DFT results

LaTi2Ga4 intermetallic, (100) film, about 14 Å thick (on the ordered crystal's own axes) by HISS => work function 4.47 eV
SrMg6La5 intermetallic, (001) film, about 8 Å thick ({110} on the underlying cubic axes), with Lu for the outermost La by DFT-r2SCAN => work function 3.49 eV